Calculated properties

With GGA-PBEsol, we obtain for CdLa3O [Pm-3m] (+2% uniaxial strain along [110], other dimensions held) (remark: doubtful) a density of states within about 0.2 eV of the Fermi level of 0.680 states/eV per atom.

With N12, we obtain for Ag2HgSiO4 [I-42m, tetragonal] a density of states within about 0.2 eV of the Fermi level of 0.234 states/eV per atom.

Calculations on chromium monocarbide [Fm-3m, cubic] (-1.6% biaxial strain in the (110) plane) with r²SCAN+SOC yield a density of states within about 0.2 eV of the Fermi level of 0.482 states/eV per atom, a largest spin moment on one atom of 2.137 μB and a largest orbital moment on one atom, in size of 0.022 μB.

Calculations on Sn2SiGe3 [P3m1] with WC yield a density of states within about 0.2 eV of the Fermi level of 0.063 states/eV per atom.

With r²SCAN+D3(BJ)-ATM+SOC, we obtain for Zr3AgZn2 [P4mm, tetragonal] a density of states within about 0.2 eV of the Fermi level of 0.565 states/eV per atom.

Calculations on NiAu4In [P4/mmm, tetragonal] with r²SCAN (remark: doubtful) yield a density of states within about 0.2 eV of the Fermi level of 0.454 states/eV per atom.

Calculations on MgNiIn [I4mm, tetragonal] (on the lattice of MgPtIn) with WC yield a density of states within about 0.2 eV of the Fermi level of 0.455 states/eV per atom and a mean Fermi velocity of 6.093 10⁵ m/s.

With r²SCAN, we obtain for RhPd5 [P4/mmm, tetragonal] (-3% biaxial strain in the (100) plane, other dimensions held) a density of states within about 0.2 eV of the Fermi level of 1.768 states/eV per atom, an energy relative to the unstrained cell of 40.12 meV/atom and a mean in-plane stress, positive in tension of -15.93 GPa.

With HSE, we obtain for TiHf2NbC4 [Pmm2, orthorhombic] a density of states within about 0.2 eV of the Fermi level of 0.169 states/eV per atom.

Calculations on La3Zn2Ge [P4/mmm, tetragonal] with SG4 yield a density of states within about 0.2 eV of the Fermi level of 0.948 states/eV per atom.

With r²SCAN, we obtain for Hf2TiC2 [R-3m, rhombohedral] a density of states within about 0.2 eV of the Fermi level of 0.445 states/eV per atom, a Drude plasma energy (mean over directions) of 3.498 eV, a Drude plasma energy (in the basal plane) of 3.726 eV, a Drude plasma energy (along c) of 2.992 eV, a resistivity times mean free path, ρλ (mean over directions) of 17.43 10⁻¹⁶ Ω m² and a resistivity times mean free path, ρλ (in the basal plane) of 15.23 10⁻¹⁶ Ω m².

With MS-B86bl, we obtain for ZrAuF6 [P-1] a density of states within about 0.2 eV of the Fermi level of 0.546 states/eV per atom.

Calculations on WMo2 [Cmmm, orthorhombic] with LAK yield a density of states within about 0.2 eV of the Fermi level of 0.453 states/eV per atom.

Calculations on dititanium carbide [P-31m, trigonal] with LDA (VWN) yield a density of states within about 0.2 eV of the Fermi level of 1.034 states/eV per atom.

With WC, we obtain for ZrIr2Zn [P4/mmm, tetragonal] (+0.75% biaxial strain in the (110) plane) a density of states within about 0.2 eV of the Fermi level of 0.231 states/eV per atom and a mean Fermi velocity of 5.659 10⁵ m/s.

Calculations on MgAl3O [Pm-3m, cubic] with LDA yield a density of states within about 0.2 eV of the Fermi level of 0.719 states/eV per atom.

With HSE, we obtain for NbNi2 [I4/mmm, tetragonal] a density of states within about 0.2 eV of the Fermi level of 0.328 states/eV per atom and a mean Fermi velocity of 5.774 10⁵ m/s.

Calculations on MgSi2 [R-3m] (on the lattice of MgGe2) with GGA-PBEsol yield a density of states within about 0.2 eV of the Fermi level of 0.296 states/eV per atom, a mean Fermi velocity of 7.227 10⁵ m/s, a Drude plasma energy (mean over directions) of 4.763 eV, a Drude plasma energy (in the basal plane) of 4.060 eV, a Drude plasma energy (along c) of 5.924 eV and a resistivity times mean free path, ρλ (mean over directions) of 17.45 10⁻¹⁶ Ω m².

Calculations on Ga4AsBi3 [R3m] with GGA-PBEsol yield a density of states within about 0.2 eV of the Fermi level of 0.113 states/eV per atom.

With WC, we obtain for TaVIr2 [I-4m2, tetragonal] a density of states within about 0.2 eV of the Fermi level of 0.869 states/eV per atom and a mean Fermi velocity of 3.443 10⁵ m/s.

Calculations on Ca2RhCuGa [Imm2, orthorhombic] (at 1.5 GPa) with HSE yield a density of states within about 0.2 eV of the Fermi level of 0.368 states/eV per atom.

With r²SCAN+rVV10, we obtain for PtRhCu6 [P4/mmm] a density of states within about 0.2 eV of the Fermi level of 0.645 states/eV per atom.

Calculations on SnSiGe2 [R3m] (-1.5% biaxial strain in the (0001) plane) with AM05 yield a density of states within about 0.2 eV of the Fermi level of 0.049 states/eV per atom, an energy relative to the unstrained cell of 5.148 meV/atom and a mean in-plane stress, positive in tension of -2.176 GPa.

With GGA-PBEsol, we obtain for β-Ti3Au a density of states within about 0.2 eV of the Fermi level of 0.951 states/eV per atom.